DFT results

- a-InGaZnO₄ (low density, 5.53 g/cc), In atom (neighbours O at 2.09, 2.15, 2.17, 2.19, 2.20 and 2.49 Å; nearest metal In at 3.25 Å; 2.77 Å from the defect) at interstitial H (charge +1; as a hydroxyl; nearest metals In at 2.6 Å, Zn at 2.7 Å, In at 2.8 Å, Ga at 3.0 Å and In at 3.1 Å): DFT (r2SCAN) (remark: not checked against measurements; a learned potential made the glass; without the cell's charged background, about 0.2 eV higher per unit of positive charge; with the core hole its sign may differ) In 1s binding energy shift in the initial-state approximation, relative to the In mean in the pristine film -0.05 eV, In 1s BE shift (initial state only, same atom, defective minus pristine) 0.34 eV